Simulation summary

When a Ga atom (bonded to 5 O at 1.88 to 2.02 Å) in amorphous 2:2:1 indium-gallium-zinc oxide (non-defective cell, melt-quench realization 5) is calculated with r2SCAN with semicore states (remark: such values missed their lab check; a learned potential made the glass), the ⁷¹Ga C_Q is -11.7 MHz.

We ran r2SCAN meta-GGA on H interstitial in amorphous In-Ga-Zn-O (In:Ga:Zn = 10:1:1) (q = +1, O–H group with O–In = 2.16, 2.29, 2.46 Å and H···O = 2.58 Å to the next O) (remark: a learned potential made the glass; this method's wavenumbers just missed their lab check) and found that its harmonic O–H stretch wavenumber is 3663 1/cm, its length of the O–H bond is 0.972 angstrom and its Bader charge of H is 0.60 e.

We ran DD-PBE0 on HSE06 geometries on a Zn-on-Ga antisite (ZnGa) in IGZO (P2/m) (Ga and Zn ordered in rows, charge +1, spin 1, about Cs symmetry, nucleus: In with 6 O at 2.14 to 2.24 Å, 3.28 Å from the atom with the most spin, mean of 2 alike) (remark: the isotropic part lacks core polarization) and found that its ¹¹⁵In isotropic hyperfine constant is -12.3 MHz and its anisotropic ¹¹⁵In hyperfine interaction constant b (A∥ = a + 2b) is 0.22 MHz.

We ran r2SCAN on HSE06 geometries on Cu at the Ga position (CuGa) in α-gallium(III) nitride (charge 0, spin 1, about Cs symmetry, nucleus: N with 3 Ga at 1.91 to 1.95 Å and 1 Cu at 1.96 Å, 1.96 Å from the atom with the most spin, mean of 2 alike) (remark: in a test radical the isotropic part was over 25% off the all-electron value) and found that its isotropic hyperfine parameter A_iso of ¹⁴N is 7.43 MHz and its ¹⁴N anisotropic hyperfine constant b (A∥ = a + 2b) is 2.89 MHz.